Simulation summary

Compound	Symmetry	System	Theory	Remark	E_f [eV]
tetragonal Al-Rh compound Al2Rh	P4/mmm	neutral rhodium self-interstitial, 24-atom cell, Al-rich	WC	-	-0.18
orthorhombic C1 Si7	Amm2	neutral silicon vacancy (site 2 of 5), 32-atom cell, C-rich	PBEsol	-	1.33
orthorhombic Al1 In3 N1 P3	Amm2	neutral indium vacancy (next to 2 N and 2 P), 32-atom cell, from the pure elements	r²SCAN+rVV10	-	4.63
ZnIn2S4	-	neutral In-on-Zn antisite in a sheet, 28-atom cell, from the pure elements	PW91	-	-0.60
RuIr6	C2/m	neutral Ir vacancy (next to 9 Ir and 3 Ru), 28-atom cell, Ru-rich	PBEsol	-	2.28
cubic Sc-Li-Sn compound ScLiSn	F-43m	neutral scandium-on-tin antisite, 24-atom cell, from the pure elements	PBEsol	doubtful: it includes the strain energy of another functional's geometry	4.09
TaW2MoSe8	Pmm2	neutral Ta-on-W antisite (site 1 of 2), 24-atom cell, from the pure elements	PET-OMat-S (machine-learned potential)	doubtful: it includes the strain energy of another functional's geometry	-0.51
δ-MoN	P63mc	neutral N interstitial, 32-atom cell, Mo-rich	revPBE	doubtful: it includes the strain energy of another functional's geometry	8.13